DFT results

* Co₃Fe₃O₈ (R-3m), neutral vacant cobalt site (6-fold site), 28-atom cell, from the pure elements: PBEsol formation energy E_f 1.04 eV
* Nb2W3Mo2 (R3m), neutral W vacancy (next to 4 Mo, 4 Nb and 6 W), 28-atom cell, from the pure elements: r2SCAN (remark: doubtful: it includes the strain energy of another functional's geometry) formation energy E_f 3.49 eV
* Ge₂ScSi₂V(010) slab (Amm2), 5.4 Å film: MACE-MPA-0 (machine-learned potential) specific surface energy 1.34 J/m²
* ScBSe3 (I-4m2), Co substituting for B, under -1.5% of biaxial strain in the (001) plane (on the ordered crystal's own axes), 1 in 5: PBE (remark: doubtful: the average over energy may be far from the value at the Fermi level itself, and can even change the other way) density of states within about 0.4 eV of the Fermi energy 0.316 states/eV per atom
* CNZr₂ (R-3m): PBEsol density of states within about 0.2 eV of the Fermi energy 0.251 states/eV per atom, Fermi-surface average of vF 8.159 10⁵ m/s
* tungsten (W) (Pm-3n), (001) facet, 8.2 Å film: PBEsol specific surface energy 3.68 J/m² [experiment: W (Im-3m): mean surface energy = 2.9 J/m² (crystal-vapor)]
* AsIn₅P₄ (I-4m2): LDA (remark: doubtful: it includes the strain energy of another functional's geometry) E_form -0.19 eV/atom
* O₄TiV(010) slab (Cmmm), 9.9 Å film: PBEsol density of states within about 0.2 eV of the Fermi energy 0.355 states/eV per atom, spin polarisation near the Fermi level 99.84 %, largest local magnetic moment (spin contribution) 1.342 Bohr magnetons